Computed values

At the HSE06 hybrid DFT level, the (110) surface of Co2Pt in I4/mmm (9.3 Å film) (remark: doubtful: it includes the strain energy of another functional's geometry) shows a surface energy σ of 1.63 J m⁻². According to HISS, a (010)-oriented Na$_{5}$InO$_{4}$ surface in Pmmn (11.4 Å thin film) (remark: doubtful: it includes the strain energy of another functional's geometry) has a surface energy σ of 0.76 J m⁻². According to PET-OMat-S (machine-learned potential), a (10-10)-oriented Au$_{3}$Cu$_{2}$Zn$_{3}$ surface in P-62m (18.1 Å thin film) has a surface energy σ of 0.87 J m⁻². According to DFT (PBEsol), a (11-20)-oriented CoNiCu$_{2}$ surface in R3m (6.2 Å thin film) has a surface energy σ of 2.34 J m⁻². According to r2SCAN meta-GGA, a (10-10)-oriented Li$_{2}$IrSi$_{3}$ surface in P6$_{3}$/mmc (12.9 Å thin film) has a surface energy σ of 1.00 J m⁻². According to DFT (PBEsol), a (100)-oriented Fe$_{2}$Ge surface in I4/mmm (7.6 Å thin film) has a surface energy σ of 1.93 J m⁻². According to DFT-LDA, a (001)-oriented ZrCoGe surface in P4/nmm (19.2 Å thin film) (remark: doubtful: it includes the strain energy of another functional's geometry) has a surface energy σ of 1.67 J m⁻². At the DFT (PBEsol) level, a (10-10)-oriented RbAgF$_{2}$ surface in R-3m (7.1 Å thin film) shows a surface energy σ of 0.16 J m⁻². At the DFT (PBEsol) level, a (010)-oriented CoPt$_{2}$Cu$_{4}$ surface in Immm (9.0 Å thin film) shows a surface energy σ of 2.04 J m⁻². According to PET-MAD-S 1.6 (machine-learned potential), a (001)-oriented Nb$_{4}$InTe$_{4}$Se$_{4}$ surface in F-43m (11.0 Å thin film) has a surface energy σ of 0.18 J m⁻². According to PET-MAD-S 1.6 (machine-learned potential), a (110)-oriented KAt surface in Fm-3m (12.7 Å thin film) has a surface energy σ of 0.18 J m⁻². At the BLYP level, a (110)-oriented TaAu$_{2}$Cu surface in P4/mmm (8.2 Å thin film) (remark: doubtful: it includes the strain energy of another functional's geometry) shows a surface energy σ of 1.19 J m⁻².